Computed values

BeSe (F-43m, no. 216), decohesion between adjacent (100) planes, split across an interplanar gap of 1.29 Å, exposing selenium on one face and beryllium on the opposite face by r2SCAN+rVV10 on r2SCAN geometries (remark: not checked against measurements) → σ_max of the rigid traction–separation curve (estimated at the r²SCAN peak position) 33.6 GPa
Ti (P6_3/mmc, no. 194), decohesion between adjacent (11-20) planes, interlayer spacing 1.47 Å at the cleavage plane by RPBE on rescaled r2SCAN geometries (remark: not checked against measurements; in r2SCAN the structure is unstable, or nearly so, even before it's strained) → σ_max of the rigid traction–separation curve (estimated at the r²SCAN peak position) 18.4 GPa